Calculated properties

[r2SCAN on r2SCAN+rVV10 geometries] dried amorphous SiO2, with strained, exposed Si and 1.4 free OH per nm², C atom (in C6H15O3Si; bonded to 3 H and C; one of 3 alike) of reacted Si(OEt)4 (split into C6H15O3Si (on O) and C2H5O (on Si)), coverage 0.69 per nm² (remark: one small patch, and a learned potential made the glass; the surface is metastable, as it has a lower form; other products may be lower): ground-state QTAIM charge of C = 0.11 e, Bader atomic charge q(C) in the core-hole final state, hole charge counted = -1.13 e, Bader electron gain ΔN of the adsorbate in response to core ionization (overestimates the transferred charge) = 0.06, full span of initial-state C 1s XPS shifts within the set of like atoms (highest − lowest) = 0.29 eV
[r2SCAN on r2SCAN+rVV10 geometries] (0001) face of ruthenium with 25% of its hcp hollows filled by oxygen in a 2×2 superstructure, C atom (bonded to H and 2 N) of intact adsorbed imidazole, adsorbate coverage of 0.99 per nm²: ground-state QTAIM charge of C = 1.08 e, Bader atomic charge q(C) in the core-hole final state, hole charge counted = -0.23 e, Bader electron gain ΔN of the adsorbate in response to core ionization (overestimates the transferred charge) = 0.67
[r2SCAN on r2SCAN+rVV10 geometries] bare TiN(100), C atom (bonded to 2 H and 2 C) of intact adsorbed EtCOOH, coverage 0.86 per nm² (remark: at best metastable, as a reacted form is lower; the hole is probably overscreened in this small cell; a charge-transfer final state, so the main line may lie higher): Bader atomic charge q(C) in the core-hole final state, hole charge counted = -1.08 e, Bader electron gain ΔN of the adsorbate in response to core ionization (overestimates the transferred charge) = 0.79
[r2SCAN on r2SCAN+rVV10 geometries] gaseous (di-sec-butylamino)silane (SiH3(NsBu2)), C atom (bonded to 2 H and 2 C; one of 2 alike), isolated molecule: ground-state QTAIM charge of C = 0.06 e, Bader atomic charge q(C) in the core-hole final state, hole charge counted = -1.04 e, full span of initial-state C 1s XPS shifts within the set of like atoms (highest − lowest) = 0.08 eV
[r2SCAN on r2SCAN+rVV10 geometries] clean Si-Co-Si trilayer-terminated CoSi2(111), C atom (bonded to 3 H and C; one of 4 alike) of intact adsorbed Hf(NEtMe)4, adsorbate coverage of 0.91 per nm² (remark: the hole is probably overscreened in this small cell): Bader atomic charge q(C) in the core-hole final state, hole charge counted = -1.10 e, Bader electron gain ΔN of the adsorbate in response to core ionization (overestimates the transferred charge) = 0.54
[r2SCAN on r2SCAN+rVV10 geometries] clean Si(100)-p(2×2) with buckled dimers, C atom (bonded to O and W; C-O 1.14 Å, C-W 2.10 Å; one of 2 alike) of intact adsorbed W(CO)6, adsorbate coverage of 0.85 per nm² (remark: at best metastable, as a reacted form is lower; less sure, as electrons probably drifted into a level that the hole pulls down): Bader atomic charge q(C) in the core-hole final state, hole charge counted = 0.37 e, Bader electron gain ΔN of the adsorbate in response to core ionization (overestimates the transferred charge) = 0.30
[r2SCAN on r2SCAN+rVV10 geometries] amorphous InGaZnO4 with 6.9 OH per nm², C atom (in C6H17N2OZr; bonded to 2 H, N and C; one of 2 alike) of the adsorbed product of the step O-Zr(NEtMe)3* + H2O → O-Zr(NEtMe)2(OH)* + HNEtMe (earlier: Zr(NEtMe)4 binds at O-H and loses NEtMe as HNEtMe), coverage 0.86 per nm² (remark: one small patch, and a learned potential made the glass; the surface is metastable, as it has a lower form; the product may have lower forms): ground-state QTAIM charge of C = 0.36 e, Bader atomic charge q(C) in the core-hole final state, hole charge counted = -0.75 e, Bader electron gain ΔN of the adsorbate in response to core ionization (overestimates the transferred charge) = 0.17, full span of initial-state C 1s XPS shifts within the set of like atoms (highest − lowest) = 0.24 eV
[r2SCAN on r2SCAN+rVV10 geometries] gaseous (1,5-cyclooctadiene)(ethylcyclopentadienyl)iridium (Ir(EtCp)(cod)), C atom (bonded to H, 2 C and Ir; C-C 1.42 to 1.44 Å, C-Ir 2.28 Å; one of 2 alike), free molecule: ground-state QTAIM charge of C = -0.14 e, Bader atomic charge q(C) in the core-hole final state, hole charge counted = -1.22 e
[DFT-r2SCAN] 4H-SiC (space group P63mc), P on C's site next to a vacancy of C, 4H polytype, charge -1, on the C site with 4 Si at 1.88 to 1.90 Å, atom: C with 4 Si at 1.84 to 2.29 Å, 3.0 Å from the defect: C Bader charge q (ground state) = -2.58 e, change in C Bader charge relative to the perfect crystal = 0.15 e
[r2SCAN on r2SCAN+rVV10 geometries] Mo(110) surface with a 1/2 ML (2×1) oxygen overlayer in threefold sites, C atom (bonded to 3 H and C; C-C 1.52 Å; one of 2 alike) of intact adsorbed GaEt3, adsorbate coverage of 0.89 per nm² (remark: at best metastable, as a reacted form is lower): ground-state QTAIM charge of C = 0.01 e, Bader atomic charge q(C) in the core-hole final state, hole charge counted = -1.08 e, Bader electron gain ΔN of the adsorbate in response to core ionization (overestimates the transferred charge) = 0.33, full span of initial-state C 1s XPS shifts within the set of like atoms (highest − lowest) = 0.10 eV
[r2SCAN on r2SCAN+rVV10 geometries] bare Ta(110), C atom (in C2H5S; bonded to 3 H and C) of reacted EtSH (split into C2H5S (on Ta) and H (on Ta)), coverage 0.81 per nm² (remark: other products may be lower): ground-state QTAIM charge of C = -0.02 e, Bader atomic charge q(C) in the core-hole final state, hole charge counted = -1.13 e, Bader electron gain ΔN of the adsorbate in response to core ionization (overestimates the transferred charge) = 0.46
[r2SCAN on r2SCAN+rVV10 geometries] bare α-Al2O3(0001), C atom (bonded to 3 H and N; one of 8 alike) of intact adsorbed Zr(NMe2)4, coverage 0.73 per nm²: ground-state QTAIM charge of C = 0.37 e, Bader atomic charge q(C) in the core-hole final state, hole charge counted = -0.75 e, Bader electron gain ΔN of the adsorbate in response to core ionization (overestimates the transferred charge) = 0.16, full span of initial-state C 1s XPS shifts within the set of like atoms (highest − lowest) = 0.16 eV
[r2SCAN on r2SCAN+rVV10 geometries] bare Ir(111), C atom (bonded to H and 2 C, and to Ir of the surface; one of 3 alike) of intact adsorbed pyridine, coverage 0.98 per nm²: ground-state QTAIM charge of C = -0.09 e, Bader atomic charge q(C) in the core-hole final state, hole charge counted = -1.17 e, Bader electron gain ΔN of the adsorbate in response to core ionization (overestimates the transferred charge) = 0.86, full span of initial-state C 1s XPS shifts within the set of like atoms (highest − lowest) = 0.21 eV
[r2SCAN on r2SCAN+rVV10 geometries] hydroxylated monoclinic HfO2(-111) surface (2.3 terminal OH/nm², 2.3 bridging OH/nm²), C atom (in C3H5O2; bonded to 2 H and 2 C) of reacted EtCOOH (split into C3H5O2 (on Hf) and H (on O)), adsorbate coverage of 0.76 per nm² (remark: other products may be lower): ground-state QTAIM charge of C = 0.03 e, Bader atomic charge q(C) in the core-hole final state, hole charge counted = -1.07 e, Bader electron gain ΔN of the adsorbate in response to core ionization (overestimates the transferred charge) = 0.13
[r2SCAN on r2SCAN+rVV10 geometries] gaseous bis(ethylcyclopentadienyl)ruthenium (Ru(EtCp)2), C atom (bonded to 3 H and C; one of 2 alike), free molecule: ground-state QTAIM charge of C = -0.01 e, Bader atomic charge q(C) in the core-hole final state, hole charge counted = -1.10 e
[r2SCAN on r2SCAN+rVV10 geometries] bare RuAl(110) surface, C atom (in CH3Si; bonded to 3 H and Si) of reacted SiMeCl3 (split into CH3Si (on Al and Ru) and 3 × Cl (on Al and Ru)), adsorbate coverage of 1.00 per nm² (remark: other products may be lower): ground-state QTAIM charge of C = -0.74 e, Bader atomic charge q(C) in the core-hole final state, hole charge counted = -1.40 e, Bader electron gain ΔN of the adsorbate in response to core ionization (overestimates the transferred charge) = 0.96